CaRuIrSi2 (I-4m2), (100) surface, 4.1 Å film by v2-sregTM => density of states N(E) averaged over approximately EF ± 0.2 eV 0.665 states/eV per atom
Al₄Ni₂RhIr(112̄0) slab (R3̄m, no. 166), t_film = 10.4 Å by r2SCAN+rVV10 => density of states N(E) averaged over approximately EF ± 0.2 eV 0.386 states/eV per atom